| crystal | system | theory | remark | electronic reaction energy [eV] | reaction free energy with each gas at 1 bar (200 °C) [eV] | reaction free energy with each gas at 1 bar (300 °C) [eV] | reaction free energy with each gas at 1 bar (400 °C) [eV] |
|---|---|---|---|---|---|---|---|
| reaction Ru(dmbd)(CO)3(g) + 10 N2O(g) → Ru(s) + 4 CO2(g) + 5 CO(g) + 5 H2(g) + 10 N2(g) | dmbd: 2,3-dimethylbutadiene | RPBE//rev-vdW-DF2 | this method missed its lab check, putting depositions too far uphill | -18.08 | -28.42 | -30.24 | -32.07 |
| reaction Mo((CH3)3CN)2Cl2(g) + 4 (CH3)3CNH2(g) → Mo(s) + 6 HCN(g) + 18 CH3(g) + 2 HCl(g) | - | rev-vdW-DF2 | this method missed its lab check, putting depositions too far uphill | 47.81 | 28.05 | 24.62 | 21.21 |